Simulation summary

- Si(100)-(2×1), with one H on each dimer atom, band of the symmetric N-C stretch of CH3 bonded to N (mixed with the rock of CH3 bonded to N; 2 modes per cell) at the reacting site after the step Si-H* + HfCp(NMe2)3 → Si-Hf(C5H5)(NMe2)2* + HNMe2, 1.2 nm² cell: r²SCAN+rVV10 (remark: not checked against measurements; this method's intensities are noisy on Si and Ge, and weak ones by twofold or more; the product may have lower forms) IR intensity per cell with the field normal to the surface 4.3 km/mol
- α-cristobalite SiO₂(101) surface with 4.9 single silanol groups per nm², band of the Mo-O stretch of O bonded to Mo and Si (mixed with the Si-O stretch of O bonded to Mo and Si; one mode per cell) at the reacting site before the step O-MoCl4* + H2O → O-MoCl3(OH)* + HCl (earlier: MoCl5 binds at O-H and loses Cl as HCl), 1.6 nm² cell: rev-vdW-DF2 (remark: not checked against measurements) IR intensity per cell with the field normal to the surface 480 km/mol